Simulation summary

GeO4Ti (Pmc2_1, orthorhombic)
functional: SCAN0
computed electronic band gap: 5.63 eV